Simulation summary

Crystal; Case; Functional; Remark; Nuclear quadrupole coupling constant C_Q of ¹⁷O [MHz]
a-InGaZnO4 obtained at a quenching rate of 270 K ps⁻¹; "O atom (bonded to 1 In, 1 Ga and 2 Zn; 3.03 Å from the defect) at an O vacancy (charge +2; the missing O was bonded to 1 In and 3 Zn; nearest metals Zn at 1.9 Å, Zn at 2.1 Å, In at 2.6 Å, Zn at 2.9 Å and Ga at 3.3 Å)"; LAK on r²SCAN geometries; "such values missed their lab check; a learned potential made the glass; includes a lasting rearrangement of the glass"; -2.64